Simulation summary

Cs4MgAs2 (R-3m) by DFT-PBEsol → enthalpy of formation -0.40 eV per atom
hexagonal Zr4GeCdC2 (P-6m2) by r2SCAN-L (remark: doubtful: it includes the strain energy of another functional's geometry) → enthalpy of formation -0.75 eV per atom
Ge2Bi2S5 (P3m1), P3m1 order with 21% unlike pairs by DFT (LDA) (remark: doubtful: it includes the strain energy of another functional's geometry) → enthalpy of formation -0.41 eV per atom
tetragonal CaAgSe2 (P4/mmm) by DFT-PBEsol → enthalpy of formation -0.95 eV per atom